Simulation summary

PBE predicts that Ga4Sc3AlP8 in No. 42 (remark: doubtful: it includes the strain energy of another functional's geometry) has a mixing energy relative to GaAlP2 and GaScP2 in the P-4m2 structure of 16.81 meV atom⁻¹. LDA gives the (10-10) surface of wurtzite CdO in P63mc (6.2 Å film) an ionisation energy of 6.2 eV.